Within r2SCAN+U, CoMg2O4 in P4_122 is found to have a calculated minimum vertical gap between the valence and conduction bands of 1.92 eV.